Simulation summary

Experimentally, GaAs (F-43m) has a defect level above the valence band of 1.29 eV (for Ti, acceptor (-/0), substitutional on cation site). Within DD-r2SCAN, a Ti atom occupying a Ga lattice site in cubic gallium monoarsenide (net spin 1 μB at charge 0 and 2 μB at charge -1) is found to have a (1-/0) acceptor level above the valence band of 1.14 eV and a (1-/0) acceptor level below the conduction band of 0.21 eV. substitutional defect (O2)_Te in an unsupported 2H-MoTe2 monolayer was studied in dielectric-dependent range-separated hybrid r2SCAN (remark: such values missed their lab check), where its (0/1+) donor level above the valence band equals 0.10 eV, its (0/1+) donor level below the conduction band equals 1.80 eV, its (+1/0) charge transition level relative to the vacuum level equals -5.30 eV, its (1-/0) acceptor level above the valence band equals 1.63 eV, its (1-/0) acceptor level below the conduction band equals 0.28 eV and its (0/-1) charge transition level relative to the vacuum level equals -3.77 eV. Within DD-RSH-CAM, Ta at an interstitial site in polar orthorhombic hafnium dioxide in Pca21, no. 29 (remark: a lower state may be missing; spin-orbit coupling matters here, and is left out; less sure for a partly filled d or f shell; an unsure finite-size correction; this method missed its lab check) is found to have a (4+/5+) transition level above the valence band of 3.46 eV and a (4+/5+) transition level below the conduction band of 3.64 eV. Within G0W0@r2SCAN + r2SCAN relaxation energies, Pb on Si's site in beta-Si3N4 in P63/m (remark: spin-orbit coupling matters here, and is left out; the host's gap may be too narrow; not converged with the cell's size; not checked against measurements) is found to have a (2-/0) transition level above the valence band of 3.37 eV. An Au atom occupying a Si lattice site in 4H-carborundum (on the hexagonal site of Si, net spin 3 μB at charge 0 and 2 μB at charge -1) was studied in HSE06, where its (1-/0) acceptor level above the valence band equals 1.54 eV and its (1-/0) acceptor level below the conduction band equals 1.60 eV. Within HSE06, Se_W in free-standing monolayer 2H-WSe2 under 2% biaxial compressive strain (remark: such values missed their lab check) is found to have a (0/1+) donor level above the valence band of 0.20 eV, a (0/1+) donor level below the conduction band of 1.95 eV, a (+1/0) charge transition level relative to the vacuum level of -5.21 eV, a (1-/0) acceptor level above the valence band of 1.26 eV, a (1-/0) acceptor level below the conduction band of 0.89 eV and a (0/-1) charge transition level relative to the vacuum level of -4.14 eV. An As-on-In antisite defect in CuAu-I ordered In0.5Ga0.5As in P-4m2, no. 115 (net spin 0 μB at charge +2 and 1 μB at charge +1) was studied in HSE06, where its (1+/2+) double donor level above the valence band equals 0.39 eV and its (1+/2+) double donor level below the conduction band equals 0.24 eV. Si at an interstitial site in Y3Al5O12 garnet was studied in r2SCAN with HSE06 band edges (remark: a lower state may be missing; an unsure finite-size correction; the host's gap may be too narrow), where its (2+/4+) transition level above the valence band equals 3.70 eV and its (2+/4+) transition level below the conduction band equals 2.56 eV.